Computed values

We ran ωB97X-D3(BJ) on gaseous WHF2⁺ (triplet, cation of: difluorohydridotungsten) and found that its zero-point energy is 0.296 eV. When gaseous RhCp(C2H4)(CO)⁻ (doublet, anion of: carbonyl(cyclopentadienyl)(ethylene)rhodium) is calculated with ωB97X-D3(BJ), the zero-point energy is 3.891 eV. We ran ωB97X-D3(BJ) on gaseous IrCl(NH2) (name: amidochloroiridium) (remark: a ground state's spin is unsure) and found that its zero-point energy is 0.721 eV, its lowest harmonic wavenumber is 35 cm-1 and its highest harmonic wavenumber is 3592 cm-1. When gaseous SiH(vinyl) (name: hydrido(vinyl)silicon) is calculated with ωB97X-D3(BJ), the zero-point energy is 1.335 eV, the lowest harmonic wavenumber is 117 cm-1 and the highest harmonic wavenumber is 3213 cm-1. When gaseous ZrH3(SH)⁻ (doublet, anion of: trihydrido(sulfanyl)zirconium) is calculated with ωB97X-D3(BJ), the zero-point energy is 0.624 eV, the lowest harmonic wavenumber is 223 cm-1 and the highest harmonic wavenumber is 2645 cm-1. We ran ωB97X-D3(BJ) on gaseous InCpCl2⁻ (doublet, rearranged, anion of: dichloro(cyclopentadienyl)indium) and found that its zero-point energy is 2.292 eV. When gaseous Sn(NH2)2⁺ (doublet, cation of: diamidotin) is calculated with ωB97X-D3(BJ), the zero-point energy is 1.308 eV, the lowest harmonic wavenumber is 44 cm-1 and the highest harmonic wavenumber is 3680 cm-1. We ran ωB97X-D3(BJ) on gaseous SiH(OSiH3)⁺ (doublet, cation of: hydrido(siloxo)silicon) and found that its zero-point energy is 0.997 eV, its lowest harmonic wavenumber is 60 cm-1 and its highest harmonic wavenumber is 2348 cm-1.